* Si (silicon), complex formed by a C interstitial defect and a substitutional Sn impurity, charge +1, spin 1/2, about Cs symmetry, nucleus: Si with 1 C at 1.78 Å and 3 Si at 2.31 to 2.65 Å, 1.78 Å from the atom with the most spin: HSE (remark: sensitive to the k-mesh; rough, as it's sensitive to the k-mesh; the isotropic part lacks core polarization) principal ²⁹Si hyperfine value (smallest in size) 37.0 MHz, principal ²⁹Si hyperfine value (middle in size) 39.7 MHz, principal ²⁹Si hyperfine value (largest in size) 39.8 MHz